Simulation summary

β-Si₃N₄, defect pair of a H interstitial defect and an O interstitial defect, net magnetization 1 μB (q = 0), 0 μB (q = -1), metastable geometry for q = -1; r2SCAN (remark: one charge is never the lowest (negative U); such values missed their lab check); effective phonon energy at charge 0, 0/-1 configuration coordinate 42 meV; E(q = -1, R_eq of q = 0) − E(q = -1, R_eq of q = -1) 1.34 eV; Huang–Rhys factor in charge state -1, starting from the geometry of charge state 0 23; effective phonon energy at charge -1, 0/-1 configuration coordinate 52 meV; emission bandwidth at 0 K for electron capture by a center of charge 0 0.65 eV
monoclinic ZrO₂ (P2₁/c), Hg at the Zr position, net magnetization 0 μB (q = 0), 1 μB (q = -1), metastable geometry for q = -1; r2SCAN (remark: one charge is never the lowest (negative U); one vibration describes it poorly; such values missed their lab check); effective phonon energy at charge 0, 0/-1 configuration coordinate 52 meV; Huang–Rhys factor in charge state -1, starting from the geometry of charge state 0 110; effective phonon energy at charge -1, 0/-1 configuration coordinate 35 meV
beta-Ga₂O₃, N at the O position, O site with Ga coordination number 3 and average bond distance 1.91 Å, supercell moment 0 μB for charge +3, 1 μB for charge +2, metastable atomic arrangement for charge +3; r2SCAN (remark: one charge is never the lowest (negative U); a lower electronic state was found; one charge would lose its carrier to a band; such values missed their lab check); effective phonon energy at charge +3, +3/+2 configuration coordinate 31 meV; E(q = +2, R_eq of q = +3) − E(q = +2, R_eq of q = +2) 1.34 eV; Huang–Rhys factor in charge state +2, starting from the geometry of charge state +3 35; effective phonon energy at charge +2, +3/+2 configuration coordinate 33 meV; emission bandwidth at 0 K for electron capture by a center of charge +3 0.58 eV
m-HfO₂, defect pair of Sr at the Hf position and a H interstitial defect, spin magnetic moments of 0 and 1 μB in charge states +1 and 0, respectively; HSE06 (remark: one charge is never the lowest (negative U); such values missed their lab check); effective phonon energy at charge +1, +1/0 configuration coordinate 41 meV; E(q = 0, R_eq of q = +1) − E(q = 0, R_eq of q = 0) 4.29 eV; Huang–Rhys factor in charge state 0, starting from the geometry of charge state +1 140; effective phonon energy at charge 0, +1/0 configuration coordinate 29 meV